At the PET-OMAD-S (machine-learned potential) level, Se substituting for As in TaNb5AsP5 [P1] (1 in 4) shows a substitution energy E_sub of -0.2 eV.
According to DFT-PBEsol, a neutral missing Zr atom (3-fold site) in Al1 N2 Zr4 [Cmcm, #63] (supercell size: 28 atoms) (remark: doubtful: it relaxed to a cell whose proportions differ from the given one's by over 8%) has a near-Fermi-level density of states (DOS, window half-width ≈ 0.4 eV) of 0.419 states/eV per atom.
According to DFT (r2SCAN), Cu substituting for Zn (4-fold site) in Sr3Pt4Zn4 [C2/m] (1 in 12) has a near-Fermi-level density of states (DOS, window half-width ≈ 0.4 eV) of 0.320 states/eV per atom.
At the DFT-PBEsol level, a (101) thin film of Ru5 Si4 Ta1 (ca. 9 Å thick, in the ordered crystal's own setting) shows a vacuum work function of 4.7 eV.
According to DFT-PBEsol, the (100) surface of Cu2Zn3 [Fdd2] (4.3 Å film) has a theoretical VBM–CBM gap of 0.0 eV.
According to sX-LDA, the (11-20) surface of PbCd2STe2 [P3m1] (4.7 Å film) has a theoretical VBM–CBM gap of 2.4 eV.
At the sX-LDA level, the (10-10) surface of Al2O3 [P63/mmc] (10.5 Å film) shows an ionisation energy of 7.4 eV.
According to DFT (r2SCAN), LaAuSn [F-43m] has a lattice constant a of 6.968 Å, a crystal density of 8.924 g cm⁻³, a mean nearest-neighbour distance of 3.017 Å and a shortest interatomic distance d_min of 3.017 Å.
At the rev-vdW-DF2 level, Mo-site W in Mo1 Rh4 [C2/m, #12] (site fraction 1/6) (remark: doubtful: it includes the strain energy of another functional's geometry) shows a substitution energy E_sub of -0.1 eV.
According to hybrid DFT (HSE06), O substituting for N in Sr2RhPtN [P4/mmm] (25% O) has a near-Fermi-level density of states (DOS, window half-width ≈ 0.4 eV) of 0.239 states/eV per atom.
At the r2SCAN-L level, beta-Nb2C [P-31m] shows a near-Fermi-level density of states (DOS, window half-width ≈ 0.4 eV) of 0.493 states/eV per atom.
At the MACE-MPA-0 (machine-learned potential) level, C2 Hf3 N2 Zr5 [C2, #5] shows a G_VRH of 78.21 GPa, a VRH Young's modulus of 200.0 GPa, a frequency of the highest optical mode at Γ in the computed cell of 510.2 cm-1, an excess enthalpy over a mechanical mixture of I-4m2 Zr₄CN and I-4m2 Hf₄CN of -2.577 meV/atom, a νH of 0.279 and a speed of sound (longitudinal, polycrystalline) of 5.387 km/s.
According to r2SCAN+rVV10, a neutral In vacancy (site 3 of 4) in In2GaSb3 [P3m1] (36-atom cell, from the pure elements) (remark: doubtful) has an energy of formation of 2.4 eV.
At the r2SCAN+D3(BJ)-ATM level, Al1 Cd1 Cu1 Te3(010) [Cm, #8] (8.7 Å thin film) shows a surface energy per unit area of 0.4 J m⁻².
At the DFT (LDA) level, the (100) surface of SrMg2InGe [I4mm] (9.1 Å film) (remark: doubtful: it includes the strain energy of another functional's geometry) shows a surface energy per unit area of 0.9 J m⁻².
At the BEEF-vdW level, Ga3 In2 Ni1 Y3(10-10) [P-62m, #189] (12.3 Å thin film) (remark: doubtful: it includes the strain energy of another functional's geometry) shows a surface energy per unit area of 0.9 J m⁻².
According to hybrid DFT (HSE06), Cd3 Se1 Te4 Zn2(11-20) [R3m, #160] (4.4 Å thin film) has a surface energy per unit area of 0.2 J m⁻².
According to DFT (r2SCAN), Cu4 Ni1 Pt3 Sc4 Sn4 [P-43m, #215] has an E_f of -0.6 eV/atom.
According to SevenNet-l3i5 (machine-learned potential), the (110) surface of Mg2PdAu8 [C2/m] (7.8 Å film) has a surface energy per unit area of 0.9 J m⁻².
According to DFT-PBEsol, double perovskite La₂NiRuO₆ has a near-Fermi-level density of states (DOS, window half-width ≈ 0.4 eV) of 0.430 states/eV per atom, a spin polarisation near the Fermi level of -61.91 % and a largest atomic spin magnetic moment of 1.492 Bohr magnetons.
According to hybrid DFT (HSE06), In1 Pd3 [Pm-3m, #221] has a near-Fermi-level density of states (DOS, window half-width ≈ 0.2 eV) of 0.498 states/eV per atom and an average electron speed at the Fermi level of 5.004 10⁵ m/s.
At the DFT (LDA) level, Pt5 Ru3 [P4/mmm, #123] shows a near-Fermi-level density of states (DOS, window half-width ≈ 0.2 eV) of 1.340 states/eV per atom.
At the HISS level, Co2 Ni3 Pt4 [C2/m, #12] shows a theoretical VBM–CBM gap of 0.0 eV.
At the HISS+SOC level, the (100) surface of KGeNO [Pca21] (5.7 Å film) shows a theoretical VBM–CBM gap of 4.1 eV.
According to hybrid DFT (HSE06), In-site Ni in TlSe-type InGaTe₂ (site fraction 1/8) (remark: doubtful: it includes the strain energy of another functional's geometry) has a substitution energy E_sub of 1.6 eV.
At the LDA (VWN) level, the (001) surface of Zr3Sn [Cmcm] (10.3 Å film) (remark: doubtful: it includes the strain energy of another functional's geometry) shows a surface energy per unit area of 1.7 J m⁻².
According to HSE06+D3(BJ), a neutral Ta self-interstitial in Hf1 S6 Ta1 Zr1 [P312, #149] (27-atom cell, μi = μi(pure element)) (remark: doubtful: it includes the strain energy of another functional's geometry) has an energy of formation of -0.8 eV.
At the DFT-PBEsol level, Co substituting for Ta in TaSi2 [P3212] (1 in 9) shows a substitution energy E_sub of 1.9 eV.
At the r2SCAN+SOC level, Ag2 Ca2 Ge2 La1(11-20) [R-3m, #166] (11.4 Å thin film) (remark: doubtful: it includes the strain energy of another functional's geometry) shows a surface energy per unit area of 1.0 J m⁻².
At the LDA+SOC level, an atomically thin sheet of tungsten telluride [P-6m2, #187] (3-layer-thick film) (remark: doubtful) shows an EA of 4.1 eV.
According to hybrid DFT (HSE06), Mg3 Se1 Te2(010) [Cc, #9] (20.0 Å thin film) has a mean nearest-neighbour distance of 2.632 Å, a slab thickness d between the centres of the outermost atoms of 18.22 Å and a shortest interatomic distance d_min of 2.499 Å.
At the DFT (r2SCAN) level, Al4 Ga1 In1 P6 [P3m1, #156] shows a lattice constant a of 3.920 Å and a lattice parameter c of 19.23 Å.